Within r²SCAN, TlAg2VO4 (I-42m) is found to have a ρ of 7.11 g/cc, an energy relative to the most stable decomposition products of 1 meV/atom and a crystal binding energy relative to isolated atoms of 4.39 eV/atom.
NaFe2O2N (Cc) was studied in r²SCAN, where its magnetic moment equals 0.00 μB/atom.
Within r2SCAN+rVV10, Sc<sub>2</sub>RbSbSe<sub>5</sub> (#11) is found to have a ρ of 4.66 g/cc and a crystal binding energy relative to isolated atoms of 4.29 eV/atom.
Cs<sub>3</sub>TeI (#62) was studied in PBE, where its ρ equals 3.01 g/cc, its energy relative to the most stable decomposition products equals 52 meV/atom and its crystal binding energy relative to isolated atoms equals 2.38 eV/atom.